We ran ωB97X-D3(BJ) on the exchange reaction NbBr₅(g) + BCl₃(g) → NbBr₄Cl(g) + BBrCl₂(g) and found that its d(Nb–Cl) of the new bond in the first product is 2.30 Å, its Mayer bond index for the Nb-Cl bond formed in the first product is 1.14, its charge on Nb in the first product from Hirshfeld population analysis is 0.63 e, its B-Br bond length in the second product (bond formed by the reaction) is 1.90 Å, its Mayer bond order of the new B-Br bond in the second product is 1.34 and its Hirshfeld charge at the B center of the second product is 0.14 e.
When the exchange reaction NbI₅(g) + TiCl₄(g) → NbClI₄(g) + TiCl₃I(g) is calculated with ωB97X-D3(BJ), the d(Nb–Cl) of the new bond in the first product is 2.30 Å, the Mayer bond index for the Nb-Cl bond formed in the first product is 1.17, the charge on Nb in the first product from Hirshfeld population analysis is 0.51 e, the Ti-I bond length in the second product (bond formed by the reaction) is 2.50 Å, the Mayer bond order of the new Ti-I bond in the second product is 1.30 and the Hirshfeld charge at the Ti center of the second product is 0.36 e.